Calculated properties

Calculations on a (11-20)-cut slab of Ba2PdGe (approximately 9 Å thick, indexed in the ordered unit cell, with Au on the outermost Pd sites) with GGA-PBEsol yield a work function Φ of 2.81 eV. With vdW-DF2, we obtain for the (110) surface of MoPd2Si3 (Pmc21) (9.6 Å film) a work function Φ of 4.96 eV. With BEEF-vdW, we obtain for a (100) film of Ce2Pd2Cd (about 12 Å thick, with La for the outermost Ce) (remark: doubtful) a work function Φ of 2.97 eV. Calculations on the (110) surface of half-Heusler TaIrGe (12.6 Å slab) with SG4 yield a work function Φ of 4.39 eV. Calculations on the (001) surface of Ti2NbCN2 (I4/mmm) (12.8 Å slab) with HSE yield a work function Φ of 2.90 eV. Calculations on the (100) surface of Ca2In2Bi3 (C2/m) (8.1 Å slab) with EV93 yield a work function Φ of 3.33 eV. With r²SCAN, we obtain for the (11-20) surface of ScZrSnC (P-6m2) (8.3 Å film) a work function Φ of 3.36 eV. Calculations on the (100) surface of Pt4Cu3Sn (I4/mmm) (4.0 Å slab) with HSE (remark: doubtful) yield a work function Φ of 4.92 eV. With BEEF-vdW, we obtain for the (100) surface of Sc2Pt2In (P4/mbm) (11.3 Å slab) a work function Φ of 3.67 eV. Calculations on the (100) surface of Pt8Ni (I4/mmm) (4.1 Å film) with PBEsol+SOC (remark: doubtful) yield a work function Φ of 5.30 eV. Calculations on the (11-20) surface of HfZrO (P3m1) (4.8 Å slab) with vdW-DF2 yield a work function Φ of 3.57 eV. Calculations on the (11-20) surface of PbS (P63/mmc) (6.1 Å slab) with DFT-LDA yield a work function Φ of 4.63 eV. In the lab, PbS (Fm-3m) shows a work function of 4.8 eV.